When a surface Si atom (bonded to 4 O, and to N of the adsorbate; 1.5 Å below the adsorbate-free surface's top heavy atom) beside intact adsorbed BuNH2 on surface of dried amorphous SiO2, with exposed Si atoms under strain and 1.4 free OH per square nanometre (surface coverage 0.69 nm⁻²) is calculated with PBEsol ΔSCF on r2SCAN+rVV10 geometries (remark: its lab check passed, but had no case like this; one small patch, and a learned potential made the glass; the surface is metastable, as it has a lower form), the Si 2p3/2 binding energy (referenced to the vacuum level of the adsorbate-free surface, calibrated to one measured line) is 108.96 eV and the XPS chemical shift of Si 2p3/2 from the substrate component is 0.39 eV.
We ran HSE06 ΔSCF on r2SCAN+rVV10 geometries on a Si atom (in Cl2HSi; bonded to H and 2 Cl, and to 2 O of the surface) of reacted SiHCl3 (split into Cl2HSi (on O and Zr) and Cl (on Zr)) on (-111)-oriented monoclinic ZrO2 after surface hydroxylation (4.5 × 10¹⁴ OH/cm² in bridging sites) (surface coverage 0.75 nm⁻²) (remark: its lab check passed, but had no case like this; other products may be lower) and found that its Si 2p3/2 binding energy (referenced to the vacuum level of the adsorbate-free surface, calibrated to one measured line) is 107.17 eV.